r2SCAN+rVV10 on rev-vdW-DF2 geometries run on uncoated rutile-phase GeO₂(110), ordered monolayer of the phosphonic acid C4H11O3P (R-PO(OH)2 → RPO3H* + H*, R = butyl, H* on a surface anion), areal density 4.2 nm⁻², 3-molecule supercell (remark: this kind of calculation missed its lab check; sensitive to the slab's thickness; such changes were mostly too negative; not every molecule is bonded to the surface; protons moved, so the layer isn't quite the equation's product) finished: change in work function on coating (the step in the vacuum level, with no band bending) = -2.71 eV
optB88-vdW on rev-vdW-DF2 geometries run on bare anatase TiO2(101), ordered monolayer of C6H6O (R-OH → RO* + H*, R = phenyl, H* on a surface anion), 5.17 molecules per nm², 2 per cell (remark: this kind of calculation missed its lab check; such changes were mostly too negative) finished: change in work function on coating (the step in the vacuum level, with no band bending) = -1.68 eV
optB88-vdW on rev-vdW-DF2 geometries run on 4H-SiC(0001), with one OH on each top Si atom, ordered monolayer of the aminosilane C15H33NSi (O-H* + R-SiMe2(NMe2) → O-SiMe2R* + HNMe2, R = undec-10-enyl), 2.04 molecules per nm², 1 per cell (remark: this kind of calculation missed its lab check; on the hexagonally stacked one of this polytype's two terraces; such changes were mostly too negative; the uncoated slab has two close forms, which differ in work function; the reference surface relaxed to a lower form) finished: change in work function on coating (the step in the vacuum level, with no band bending) = -0.31 eV
r2SCAN+rVV10 on rev-vdW-DF2 geometries run on bare GaN(10-10), ordered monolayer of the phosphonic acid C12H11O3P (R-PO(OH)2 → RPO3H* + H*, R = biphenyl-4-yl, H* on a surface anion), 3.04 molecules per nm², 1 per cell (remark: this kind of calculation missed its lab check; such changes were mostly too negative; protons moved, so the layer isn't quite the equation's product) finished: change in work function on coating (the step in the vacuum level, with no band bending) = 0.89 eV
rev-vdW-DF2 run on uncoated rutile-phase SnO₂(110), ordered monolayer of the sulfonic acid C4H10O3S (R-SO3H → RSO3* + H*, R = butyl, H* on a surface anion), areal density 4.66 nm⁻², 2-molecule supercell (remark: this kind of calculation missed its lab check; sensitive to the slab's thickness; such changes were mostly too negative; not every molecule is bonded to the surface) finished: change in work function on coating (the step in the vacuum level, with no band bending) = -0.65 eV
BEEF-vdW on rev-vdW-DF2 geometries run on bare Ir(111), ordered monolayer of the amine C6H7N (R-NH2 → RNH2*, R = phenyl), 4.49 molecules per nm², 2 per cell (remark: this kind of calculation missed its lab check; such changes were mostly too negative; not every molecule is bonded to the surface) finished: change in work function on coating = -1.96 eV
r2SCAN+rVV10 on rev-vdW-DF2 geometries run on bare Ag(111), ordered monolayer of the phosphonic acid C7H9O3P (R-PO(OH)2 → RPO3H* + ½ H2, R = benzyl), 4.63 molecules per nm², 2 per cell (remark: this kind of calculation missed its lab check; such changes were mostly too negative) finished: change in work function on coating = 0.01 eV
BEEF-vdW on rev-vdW-DF2 geometries run on adsorbate-free MgO(100), ordered monolayer of the thiol C12H26S (R-SH → RS* + H*, R = dodecyl, H* on a surface anion), areal density 4.55 nm⁻², 2-molecule supercell (remark: this kind of calculation missed its lab check; such changes were mostly too negative; protons moved, so the layer isn't quite the equation's product) finished: change in work function on coating (the step in the vacuum level, with no band bending) = 0.58 eV
rev-vdW-DF2 run on β-Si3N4(0001) with 6.0 OH and 6.0 NH per nm², ordered monolayer of the silanetriol C6H3F5O3Si (O-H* + R-Si(OH)3 → O-Si(OH)2R* + H2O, R = pentafluorophenyl), 4 molecules per nm², 2 per cell (remark: this kind of calculation missed its lab check; such changes were mostly too negative; the silanes aren't cross-linked) finished: change in work function on coating (the step in the vacuum level, with no band bending) = -0.46 eV
optB88-vdW on rev-vdW-DF2 geometries run on unmodified rhodium (111), ordered monolayer of the thiol C6H5F9S (R-SH → RS* + ½ H2, R = 1H,1H,2H,2H-perfluorohexyl), areal density 3.22 nm⁻², 2-molecule supercell (remark: this kind of calculation missed its lab check; such changes were mostly too negative; noisy by about 0.05 eV) finished: change in work function on coating = -0.10 eV
r2SCAN+rVV10 on rev-vdW-DF2 geometries run on adsorbate-free RuAl(110), ordered monolayer of the alcohol C8H18O (R-OH → RO* + ½ H2, R = octyl), areal density 3.99 nm⁻², 1-molecule supercell (remark: this kind of calculation missed its lab check; r2SCAN+rVV10's magnetism here may be an artefact; such changes were mostly too negative) finished: change in work function on coating = -2.00 eV
rev-vdW-DF2 run on unmodified copper (111), ordered monolayer of the carboxylic acid C8H8O2 (R-COOH → RCOO* + ½ H2, R = benzyl), areal density 3.64 nm⁻², 1-molecule supercell (remark: this kind of calculation missed its lab check; such changes were mostly too negative) finished: change in work function on coating = -0.65 eV
rev-vdW-DF2 run on bare tetragonal SrTiO3(001), TiO2-ended, ordered monolayer of the phosphonic acid C18H39O3P (R-PO(OH)2 → RPO3H* + H*, R = octadecyl, H* on a surface anion), areal density 3.3 nm⁻², 1-molecule supercell (remark: this kind of calculation missed its lab check; such changes were mostly too negative) finished: change in work function on coating (the step in the vacuum level, with no band bending) = -0.89 eV
optB88-vdW on rev-vdW-DF2 geometries run on adsorbate-free TiC(100), ordered monolayer of the thiol C4H10S (R-SH → RS* + ½ H2, R = butyl), areal density 4.29 nm⁻², 2-molecule supercell (remark: this kind of calculation missed its lab check; such changes were mostly too negative; noisy by about 0.05 eV) finished: change in work function on coating = -1.99 eV
optB88-vdW on rev-vdW-DF2 geometries run on (001) face of bare monoclinic ZrO₂, ordered monolayer of the thiol C18H38S (R-SH → RS* + H*, R = octadecyl, H* on a surface anion), areal density 2.48 nm⁻², 2-molecule supercell (remark: this kind of calculation missed its lab check; such changes were mostly too negative; the surface may rebuild to a lower form; includes a rearrangement of the surface) finished: change in work function on coating (the step in the vacuum level, with no band bending) = -0.58 eV
rev-vdW-DF2 run on bare AlN(10-10), ordered monolayer of the carboxylic acid C13H10O2 (R-COOH → RCOO* + H*, R = biphenyl-4-yl, H* on a surface anion), 3.24 molecules per nm², 1 per cell (remark: this kind of calculation missed its lab check; such changes were mostly too negative) finished: change in work function on coating (the step in the vacuum level, with no band bending) = -1.82 eV
BEEF-vdW on rev-vdW-DF2 geometries run on adsorbate-free RuO₂(110), ordered monolayer of the alcohol C8H18O (R-OH → RO* + H*, R = octyl, H* on a surface anion), areal density 3.4 nm⁻², 2-molecule supercell (remark: this kind of calculation missed its lab check; r2SCAN+rVV10's magnetism here may be an artefact; such changes were mostly too negative; without spin, though the layer may be magnetic) finished: change in work function on coating = -0.55 eV
rev-vdW-DF2 run on Si(111), with one OH on each top Si atom, ordered monolayer of the aminosilane C12H29NSi (O-H* + R-SiMe2(NMe2) → O-SiMe2R* + HNMe2, R = octyl), areal density 2.23 nm⁻², 2-molecule supercell (remark: this kind of calculation missed its lab check; such changes were mostly too negative) finished: change in work function on coating (the step in the vacuum level, with no band bending) = -0.08 eV
optB88-vdW on rev-vdW-DF2 geometries run on unmodified rhenium (0001), ordered monolayer of the carboxylic acid C13H26O2 (R-COOH → RCOO* + ½ H2, R = dodecyl), areal density 4.36 nm⁻², 2-molecule supercell (remark: this kind of calculation missed its lab check; such changes were mostly too negative; noisy by about 0.05 eV) finished: change in work function on coating = -1.67 eV
BEEF-vdW on rev-vdW-DF2 geometries run on bare Co(0001), ordered monolayer of the thiol C11H22S (R-SH → RS* + ½ H2, R = undec-10-enyl), 3.81 molecules per nm², 1 per cell (remark: this kind of calculation missed its lab check; such changes were mostly too negative) finished: change in work function on coating = -1.48 eV
BEEF-vdW on rev-vdW-DF2 geometries run on hydroxylated monoclinic HfO₂(001) surface carrying 7.6 bridging OH per nm², ordered monolayer of the aminosilane C22H49NSi (O-H* + R-SiMe2(NMe2) → O-SiMe2R* + HNMe2, R = octadecyl), areal density 2.53 nm⁻², 2-molecule supercell (remark: this kind of calculation missed its lab check; such changes were mostly too negative) finished: change in work function on coating (the step in the vacuum level, with no band bending) = -0.30 eV
BEEF-vdW on rev-vdW-DF2 geometries run on unmodified platinum (111), ordered monolayer of the carboxylic acid C9H18O2 (R-COOH → RCOO* + ½ H2, R = octyl), areal density 4.28 nm⁻², 2-molecule supercell (remark: this kind of calculation missed its lab check; such changes were mostly too negative) finished: change in work function on coating = -1.88 eV
rev-vdW-DF2 run on bare WC(0001), ending in W, ordered monolayer of the thiol C18H38S (R-SH → RS* + ½ H2, R = octadecyl), areal density 5.47 nm⁻², 2-molecule supercell (remark: this kind of calculation missed its lab check; such changes were mostly too negative) finished: change in work function on coating = -2.47 eV
optB88-vdW on rev-vdW-DF2 geometries run on unmodified gold (111), ordered monolayer of the alkyne C12H5F17 (R-C≡CH → RCC* + ½ H2, R = 1H,1H,2H,2H-perfluorodecyl), areal density 2.29 nm⁻², 1-molecule supercell (remark: this kind of calculation missed its lab check; such changes were mostly too negative; noisy by about 0.05 eV; without the herringbone reconstruction) finished: change in work function on coating = -0.62 eV
optB88-vdW on rev-vdW-DF2 geometries run on unpassivated (001) face of β-Mo₂N, ordered monolayer of the amine C6H7N (R-NH2 → RNH2*, R = phenyl), areal density 3.69 nm⁻², 2-molecule supercell (remark: this kind of calculation missed its lab check; r2SCAN+rVV10's magnetism here may be an artefact; such changes were mostly too negative; noisy by about 0.05 eV; a ring has leant over, and binds through its carbons) finished: change in work function on coating = -1.33 eV
rev-vdW-DF2 run on bare (0001) surface of θ-TaN ending in an Ta layer, ordered monolayer of the amine C4H11N (R-NH2 → RNH2*, R = butyl), areal density 4.48 nm⁻², 1-molecule supercell (remark: this kind of calculation missed its lab check; such changes were mostly too negative) finished: change in work function on coating = -2.78 eV
BEEF-vdW on rev-vdW-DF2 geometries run on bare Al(111), ordered monolayer of the sulfonic acid C6H6O3S (R-SO3H → RSO3* + ½ H2, R = phenyl), 4.84 molecules per nm², 2 per cell (remark: this kind of calculation missed its lab check; such changes were mostly too negative; a thicker slab binds a little more weakly) finished: change in work function on coating = -1.94 eV
r2SCAN+rVV10 on rev-vdW-DF2 geometries run on clean hexagonal La₂O₃(0001) slab, ordered monolayer of the carboxylic acid C5H10O2 (R-COOH → RCOO* + H*, R = butyl, H* on a surface anion), areal density 3.74 nm⁻², 2-molecule supercell (remark: this kind of calculation missed its lab check; such changes were mostly too negative; includes a rearrangement of the surface) finished: change in work function on coating (the step in the vacuum level, with no band bending) = -0.90 eV
r2SCAN+rVV10 on rev-vdW-DF2 geometries run on bare NiAl(110), ordered monolayer of the alkyne C20H38 (R-C≡CH → RCC* + ½ H2, R = octadecyl), 3.46 molecules per nm², 2 per cell (remark: this kind of calculation missed its lab check; such changes were mostly too negative) finished: change in work function on coating = -1.64 eV
BEEF-vdW on rev-vdW-DF2 geometries run on unmodified molybdenum (110), ordered monolayer of the carboxylic acid C12H22O2 (R-COOH → RCOO* + ½ H2, R = undec-10-enyl), areal density 3.58 nm⁻², 1-molecule supercell (remark: this kind of calculation missed its lab check; such changes were mostly too negative; a carboxylate has bent over, and binds through its carbon too) finished: change in work function on coating = -0.43 eV
BEEF-vdW on rev-vdW-DF2 geometries run on unmodified titanium (0001), ordered monolayer of the thiol C10H5F17S (R-SH → RS* + ½ H2, R = 1H,1H,2H,2H-perfluorodecyl), areal density 3.37 nm⁻², 1-molecule supercell (remark: this kind of calculation missed its lab check; r2SCAN+rVV10's magnetism here may be an artefact; such changes were mostly too negative; without spin, though the layer may be magnetic) finished: change in work function on coating = -1.35 eV
rev-vdW-DF2 run on clean wurtzite ZnO(101̄0), ordered monolayer of the carboxylic acid C13H10O2 (R-COOH → RCOO* + H*, R = biphenyl-4-yl, H* on a surface anion), areal density 2.98 nm⁻², 1-molecule supercell (remark: this kind of calculation missed its lab check; such changes were mostly too negative) finished: change in work function on coating (the step in the vacuum level, with no band bending) = -1.11 eV